(1 0 1) F56 I7 Nb1 Xe8 surface (I4) | r2SCAN+rVV10 | γ_surf: 0.14 J/m^2